Calculated properties

- cubic NbTiZn₄ (F4̄3m): HISS density of states within about 0.4 eV of the Fermi energy 0.710 states/eV per atom
- orthorhombic Al₄Cu₂NiRu (Amm2), neutral nickel on the ruthenium site (Ni_Ru), supercell size: 32 atoms: HISS density of states within about 0.4 eV of the Fermi energy 0.235 states/eV per atom
- orthorhombic Cu₃Ni₃Sn₂ (Pmmm): r2SCAN+rVV10 density of states within about 0.4 eV of the Fermi energy 0.485 states/eV per atom
- InNTi₂ MAX phase, beryllium incorporated on the indium sublattice (Be_In), on 1 of 8 sublattice sites: DFT (PBEsol) substitutional energy 0.93 eV
- GaN, nickel incorporated on the gallium sublattice (Ni_Ga), on 1 of 18 sublattice sites: HSEsol calculated largest spacing between adjacent energy levels near the Fermi level 2.259 eV, calculated E_LUMO − E_HOMO 2.259 eV, total magnetization of the cell 3 Bohr magnetons, largest local spin magnetic moment μ_spin 1.879 Bohr magnetons [measured: undoped GaN (P63mc): band gap = 3.39 eV (300 K)]
- orthorhombic Cu₅Pt₃ (Cmmm), neutral copper on the platinum site (Cu_Pt) (next to 8 Cu and 4 Pt), 32-atom supercell, Pt-rich conditions: HSE06 hybrid DFT (remark: doubtful: it includes the strain energy of another functional's geometry) E_f 0.13 eV
- CdIn4Sn4 (Cm): r2SCAN meta-GGA (remark: doubtful: the cell and its end members may not have kept one structure) enthalpy of mixing ΔH_mix from the I4/mmm end members CdIn₈ and CdSn₈ -2.450 meV/atom
- tetragonal In₂SbTe (P4/mmm): DFT (PBEsol) formation energy per atom -0.16 eV/atom
- cubic N₂Sn (Pa3̄), (001) face, 10.2 Å thick: HSE06 hybrid DFT E_vac − E_VBM 4.50 eV
- tetragonal FeGa₅ (I4/mcm), aluminum incorporated on the iron sublattice (Al_Fe), on 1 of 8 sublattice sites: PET-OMat-S (machine-learned potential) substitutional energy 0.98 eV
- monoclinic BiIMnSe₂ (C2/m): DFT (PBEsol) (remark: not the ground state) largest local spin magnetic moment μ_spin 4.360 Bohr magnetons
- orthorhombic CoPSe (Pca2₁): MACE-MPA-0 (machine-learned potential) compression modulus 148 GPa
- tetragonal In₂Ru (P4/mmm): HSE06 hybrid DFT density of states within about 0.4 eV of the Fermi energy 0.347 states/eV per atom
- monoclinic Cd₂Pb₃S₅ (C2/m), neutral sulfur vacancy (V_S) (site 3 of 3), supercell size: 30 atoms: DFT (PBEsol) calculated largest spacing between adjacent energy levels near the Fermi level 0.421 eV, calculated E_LUMO − E_HOMO 0.421 eV
- tetragonal GaLa₂Ni₂ (P4/mbm), gold incorporated on the nickel sublattice (Au_Ni), on 1 of 12 sublattice sites: DFT (PBEsol) density of states within about 0.4 eV of the Fermi energy 0.704 states/eV per atom
- hexagonal B₄CaNb (P6/mmm), (112̄0) face, 4.6 Å thick: r2SCAN+D3(BJ) surface energy σ 2.87 J m⁻²